First-principles data

1. Pb5S3SeTe (R3m, rhombohedral), In on the Pb site (site 1 of 5), 1 in 20: DFT (r2SCAN) calculated widest gap near the Fermi level 0.529 eV, calculated gap between filled and empty levels 0.000 eV
2. ScSi2TaO8 (I-4m2, tetragonal), Al on the Si site (site 1 of 2), 25% Al: DFT (r2SCAN) calculated widest gap near the Fermi level 3.407 eV, calculated gap between filled and empty levels 0.000 eV